First-principles data

Formula  Symmetry  Theory  Average volume per atom [Å³/atom]
KPtCrF6  F-43m  r2SCAN meta-GGA  15